Computed values

compound	space group	theory	remark	energy relative to the P1 structure [meV/atom]
stishovite (SiO2)	P42/mnm	DFT-r2SCAN	doubtful: it includes the strain energy of another functional's geometry	89.27